First-principles data

crystal, symmetry, theory, harmonic average of the effective mass of holes over crystal directions [m0]
monoclinic Pb₂Ti₃O₈, C2/m, r2SCAN, 0.664